DFT results

* the reaction O2* → 2 O* on Ru/Si-terminated CsCl-type RuSi(110): optB88-vdW//rev-vdW-DF2 (remark: the same calculation in rev-vdW-DF2 missed its lab check; it probably has a faster way to split; no saddle was found on the path) barrier along the proposed path, relative to the adsorbed reactant 0.00 eV, highest energy on the proposed pathway, relative to the vapor-phase reactant -1.65 eV
* isolated neutral He–He diatomic system, lowest electronic state found, head-on collision, by centre-of-mass energy: scalar-relativistic CCSD(T) (remark: the same calculation in r2SCAN missed its lab check on noble gases' repulsion below 80 eV) classical turning point at 1 eV 1.334 Å, classical turning point at 3 eV 1.070 Å, classical turning point at 10 eV 0.768 Å, classical turning point at 30 eV 0.4788 Å, classical turning point at 100 eV 0.2319 Å, classical turning point at 300 eV 0.1156 Å